* CH$_3$OH* → CH$_3$O* + H* on Ru(0001) with 0.6 p-cymene molecules per nm² preadsorbed, 1.59 nm² cell, cymene: p-cymene: harmonic transition-state theory on RPBE//rev-vdW-DF2 200 °C forward rate constant, log10(k/s⁻¹) 7.1, 300 °C forward rate constant, log10(k/s⁻¹) 8.1, 400 °C forward rate constant, log10(k/s⁻¹) 8.8, base-10 logarithm of the per-site reverse rate constant in s⁻¹ at 300 °C and unit coverages 4.0
* the reaction AlCl3* → AlCl2* + Cl* on Ir(111) precovered with 4.8 AlCl per nm², 1.03 nm² cell: harmonic transition-state theory on optB88-vdW//rev-vdW-DF2 (remark: the same calculation in rev-vdW-DF2 missed its lab check on clean surfaces' barriers; an adsorbed state may be short-lived) 200 °C forward rate constant, log10(k/s⁻¹) 9.0, 300 °C forward rate constant, log10(k/s⁻¹) 9.7, 400 °C forward rate constant, log10(k/s⁻¹) 10.1
* HCOOH(ads) → COOH(ads) + H(ads) on Mo(110) at a (CH$_3$)$_3$CN precoverage of 1.7 nm⁻², 1.75 nm² cell: harmonic transition-state theory on r2SCAN+rVV10//rev-vdW-DF2 (remark: the same calculation in rev-vdW-DF2 missed its lab check on clean surfaces' barriers) 200 °C forward rate constant, log10(k/s⁻¹) 11.1, 300 °C forward rate constant, log10(k/s⁻¹) 11.6, 400 °C forward rate constant, log10(k/s⁻¹) 11.9, base-10 logarithm of the per-site reverse rate constant in s⁻¹ at 300 °C and unit coverages 4.8
* the reaction Ru(EtCp)2* → Ru(cyclo[C(CHCH3)CHCHCHCH])(EtCp)* + H* on Al-terminated RuAl(100) precovered with 6.2 CH3 per nm², 1.61 nm² cell: harmonic transition-state theory on RPBE//rev-vdW-DF2 (remark: may be too fast, as any rise to the separated fragments isn't counted; the reactant is unbound in this method, so this means little) 200 °C forward rate constant, log10(k/s⁻¹) -3.3, 300 °C forward rate constant, log10(k/s⁻¹) -0.4, 400 °C forward rate constant, log10(k/s⁻¹) 1.6
* the reaction Rh(CH2CHCHCH2)(Cp)* → Rh(cyclo[CCHCHCHCH])(CH2CHCHCH2)* + H* on Rh(211) precovered with 11.2 H per nm², 1.78 nm² cell: harmonic transition-state theory on RPBE//rev-vdW-DF2 (remark: may be too fast, as any rise to the separated fragments isn't counted) 200 °C forward rate constant, log10(k/s⁻¹) 7.3, 300 °C forward rate constant, log10(k/s⁻¹) 8.3, 400 °C forward rate constant, log10(k/s⁻¹) 9.0, log10 of the probability of reaction per impinging gas molecule at 300 °C, provided the layer does not block it -9.8
* reaction Al(CH3CH(CH2)CH3)3* → Al(CH3CH(CH2)CH3)2* + CH3CH(CH2)CH3* on Al/Ni-terminated NiAl(110) precovered with 1.8 dmap per nm², 1.64 nm² cell, dmap: 1-dimethylamino-2-propoxide: harmonic transition-state theory on rev-vdW-DF2 (remark: this method missed its lab check on clean surfaces' barriers; the layer rearranges into a higher form than its reference, and a lower one may exist; the search may have missed a lower arrangement of the layer; may be too fast, as any rise to the separated fragments isn't counted) 200 °C forward rate constant, log10(k/s⁻¹) 3.7, 300 °C forward rate constant, log10(k/s⁻¹) 4.8, 400 °C forward rate constant, log10(k/s⁻¹) 5.6
* surface reaction CF$_2$C(O)CHC(CF$_3$)O* → CF$_3$C(O)CHC(CF)O* + F* over θ-CuAl$_2$(101) (Al/Cu termination): harmonic transition-state theory on r2SCAN+rVV10//rev-vdW-DF2 (remark: the same calculation in rev-vdW-DF2 missed its lab check on barriers; the saddle has no imaginary mode on a rigid slab) 200 °C forward rate constant, log10(k/s⁻¹) 9.8, 300 °C forward rate constant, log10(k/s⁻¹) 10.1, 400 °C forward rate constant, log10(k/s⁻¹) 10.3, base-10 logarithm of the per-site reverse rate constant in s⁻¹ at 300 °C and unit coverages -11.1
* reaction SiH$_3$N(CH$_3$)$_2$* → N(CH$_3$)$_2$* + SiH$_3$* on the Ni/Si termination of NiSi(111) precovered by PF$_3$ at 2.6 per nm², 1.16 nm² cell: harmonic transition-state theory on RPBE//rev-vdW-DF2 (remark: the layer rearranges into a higher form than its reference, and a lower one may exist; an adsorbed state may be short-lived; the saddle has no imaginary mode on a rigid slab; may be too fast, as any rise to the separated fragments isn't counted; the reactant is unbound in this method, so this means little) 200 °C forward rate constant, log10(k/s⁻¹) 12.4, 300 °C forward rate constant, log10(k/s⁻¹) 12.6, 400 °C forward rate constant, log10(k/s⁻¹) 12.6
* PF$_3$* dissociation to PF$_2$* and F* on Mo/Si-terminated t-MoSi$_2$(110): harmonic transition-state theory on r2SCAN+rVV10//rev-vdW-DF2 (remark: the same calculation in rev-vdW-DF2 missed its lab check on barriers) 200 °C forward rate constant, log10(k/s⁻¹) 3.4, 300 °C forward rate constant, log10(k/s⁻¹) 5.0, 400 °C forward rate constant, log10(k/s⁻¹) 6.1, base-10 logarithm of the per-site reverse rate constant in s⁻¹ at 300 °C and unit coverages 8.0, log10 γ at 300 °C, γ = reaction probability per gas-surface collision 0.0